CoCu4IrMoW (Amm2, No. 38) by LDA (remark: doubtful: it includes the strain energy of another functional's geometry) → energy of mixing from WMoIrCo5 and WMoIrCu5 in the Amm2 structure 37.33 meV/atom
Co4CuIrMoW (Pm, No. 6) by MS2 (remark: doubtful: it includes the strain energy of another functional's geometry) → energy of mixing from WMoIrCo5 and WMoIrCu5 in the Amm2 structure 69.47 meV/atom